First-principles data

With DFT-PBEsol, we obtain for MgZnMo2O8 (P2) (strained +0.75% in shear between [010] and [001]) (remark: doubtful) a hole effective mass (harmonic mean over directions) of 2.286 m₀.
With DFT-r2SCAN, we obtain for In2Al6P5As3 (P3m1) an E_form of -0.59 eV atom⁻¹.
With PET-OMat-S (machine-learned potential), we obtain for Ga6PAs5 (Cm) ((010)-plane biaxial strain: -3%) an atomic volume of 22.3 Å³/atom.
With DFT-HSE06, we obtain for Ag3TlZrS4 (P-43m) a computed energy band gap of 2.91 eV.
With HSEsol, we obtain for CaBeNH (P3m1) an atomic volume of 10.0 Å³/atom.
With PET-MAD-S 1.6 (machine-learned potential), we obtain for NbAu6Ag (C2/m) an atomic volume of 17.6 Å³/atom.
With SevenNet-0 (machine-learned potential), we obtain for CrAg2 (Cmcm) (remark: not the ground state; without LO-TO splitting) a maximum zone-center phonon frequency (no LO-TO splitting) of 186 cm⁻¹.
Calculations on MgBeMn2Te4 (Cm) (+3% [010] uniaxial strain) with DFT-HSE06 yield a computed energy band gap of 2.64 eV.
With HSEsol, we obtain for CaIrPb2 (Cmcm) (+2% biaxial strain in the (001) plane) a computed energy band gap of 0.00 eV.
With PBEsol+SOC, we obtain for LaLi3Al2 (P6/mmm) (remark: doubtful: it includes the strain energy of another functional's geometry) an E_form of -0.09 eV atom⁻¹.
With DD-r²SCANH, we obtain for ZnAl2HfN4 (I-42m) a computed E_g (direct) of 4.951 eV.
Calculations on HfZrAl (P6_3/mmc) with DFT-HSE06 yield an elastic stiffness constant C33 of 202.7 GPa, an elastic stiffness constant C44 of 72.26 GPa, an isotropic Poisson ratio (VRH) of 0.264, a polycrystalline longitudinal sound velocity of 4.929 km s⁻¹, a polycrystalline shear wave velocity of 2.793 km s⁻¹ and an elastic-constant Debye temperature T_D of 339.4 K.